Calculated properties

monoclinic ZrO₂, osmium incorporated on the zirconium sublattice, charge +3, spin 1/2, about C1 symmetry, nucleus: O with 1 Os at 1.94 Å and 3 Zr at 2.25 to 2.41 Å, 1.94 Å from the atom with the most spin | r²SCAN on HSE06 geometries (remark: in a test radical the isotropic part was over 25% off the all-electron value) | ¹⁷O A_iso: -6.49 MHz | electron–nuclear dipolar coupling constant T for ¹⁷O (A∥ = A_iso + 2T): -9.24 MHz
sapphire (Al₂O₃), interstitial gold atom, in the lowest-energy configuration along its migration path | HSE (remark: not checked against measurements) | lowest principal elastic dipole moment at charge +1 and EF = Ev (positive sign: defect expands the lattice): 29.3 eV | intermediate principal value of the force dipole tensor (elastic dipole, positive for dilation of the crystal) in the +1 charge state, EF at the valence band top: 33.5 eV | largest principal value of the elastic dipole tensor in charge state +1 with the Fermi level at the VBM (positive for lattice expansion): 51.8 eV
gaseous ZnCl(iPr-amd), name: chloro(N,N'-diisopropylacetamidinato)zinc | G0W0@ωB97X-D3(BJ)//ωB97X-D3(BJ) (remark: not checked against measurements) | ionization energy of occupied level 26, counted from the highest, degenerate levels grouped: 22.5 eV | ionization energy of occupied level 27, counted from the highest, degenerate levels grouped: 23.5 eV | ionization energy of occupied level 28, counted from the highest, degenerate levels grouped: 23.8 eV | ionization energy of occupied level 29, counted from the highest, degenerate levels grouped: 25.2 eV | ionization energy of occupied level 30, counted from the highest, degenerate levels grouped: 27.0 eV | ionization energy of occupied level 31, counted from the highest, degenerate levels grouped: 29.3 eV
4H-SiC, complex of carbon on the silicon site and carbon on the silicon site, lowest-energy configuration for each charge state | r²SCAN (remark: one charge would lose its carrier to a band; not checked against measurements) | transition level ε(1+/2+) measured from the VBM: -0.29 eV | pressure coefficient of ε(+2/+1) − EV: -4 meV/GPa | pressure coefficient of the depth of the (+2/+1) charge transition level below the conduction band edge: 6 meV/GPa